Q: What does OFR2 give for Br at the S position (Br_S) (site 2 of 4) in Y5S7 (C2/m) (1 of 21 replaced)?
A: The electronic DOS in a window of about ±0.4 eV centered on the Fermi energy is 0.251 states/eV per atom.

Q: What does BLYP give for the (010) face of Ba2N2F (C2/c) (6.2 Å slab)?
A: The electron work function is 0.18 eV.

Q: What does GGA-PBEsol give for the (110) face of Al2GeSe (I-42d) (8.1 Å slab)?
A: The EA is 4.30 eV.

Q: What does vdW-DF-C09 give for the (110) surface of AgBSe2 (I-42d) (6.0 Å film)?
A: The EA is 3.74 eV.

Task: estimate the HSEsol result for a neutral Rh vacancy (V_Rh) (5-fold site) in YRh2As2 (P4/nmm) (30 atoms per supercell).
Answer: electronic DOS in a window of about ±0.4 eV centered on the Fermi energy 0.382 states/eV per atom

Task: estimate the SCAN+rVV10 result for the (100) face of In2AlAs2Sb (I-4m2) (4.3 Å slab) (remark: doubtful: it includes the strain energy of another functional's geometry).
Answer: surface energy per unit area 0.56 J m-2

Q: What does SevenNet-0 (machine-learned potential) give for a neutral Ar interstitial defect (Ar_i) in RbHgBiBr6 (P312) (27-atom supercell, referenced to the pure elements)?
A: The energy of formation is -0.14 eV.

Task: estimate the r2SCAN+D3(BJ) result for Bi at the Po position (Bi_Po) (6-fold site) in RaPo3 (P4/mbm) (1 of 24 replaced).
Answer: calculated highest occupied to lowest unoccupied eigenvalue gap 0.000 eV

Task: estimate the PBEsol+SOC result for a neutral N vacancy (V_N) (site 1 of 2) in K3CuC4N4 (R3c) (24 atoms per supercell).
Answer: net magnetic moment of the simulation cell (spin only) 3 μ_B, largest local magnetic moment (spin contribution) 1.102 μ_B and maximum absolute local orbital moment 0.004 μ_B

Task: estimate the HSE06 result for a neutral Ca vacancy (V_Ca) (next to 4 Ca and 12 Ni) in Ca3LaNi8 (R3m) (36 atoms per supercell).
Answer: electronic DOS in a window of about ±0.4 eV centered on the Fermi energy 0.431 states/eV per atom

Q: What does r²SCAN give for the (010) surface of SrAgZn2In (Imm2) (8.7 Å film)?
A: The electronic DOS in a window of about ±0.2 eV centered on the Fermi energy is 0.442 states/eV per atom.

Q: What does r2SCAN+rVV10 give for a neutral Ca-on-Sr antisite (Ca_Sr) in SrCaPt (F-43m) (48-atom supercell, referenced to the pure elements)?
A: The energy of formation is -0.19 eV.